DFT results

compound & space group & system & theory & remark & ¹⁴N A-tensor eigenvalue of smallest magnitude [MHz] & principal component of A(¹⁴N) with the second-largest magnitude [MHz] & A(¹⁴N) principal value (largest in magnitude) [MHz] & core-polarization contribution to the ¹⁴N isotropic hyperfine coupling constant [MHz] \\
\hline
wurtzite AlN & P6$_{3}$mc, No. 186 & N vacancy (V$_{\mathrm{N}}$), charge -2, spin 1/2, about Cs symmetry, nucleus: N with 4 Al at 1.87 to 2.02 Å, 2.02 Å from the atom with the most spin, mean of 2 alike & DFT-HSE06 & - & 12.2 & 12.4 & 15.7 & -0.71 \\
β-Si$_{3}$N$_{4}$ & P6$_{3}$/m, No. 176 & N-site O (O$_{\mathrm{N}}$), charge -2, spin 1/2, on the N site with 3 Si at a mean 1.74 Å, about C1 symmetry, nucleus: N with 3 Si at 1.71 to 1.82 Å, 4.45 Å from the atom with the most spin & DFT-HSE06 & this charge is never the stable one & 23.2 & 23.5 & 29.6 & -1.54 \\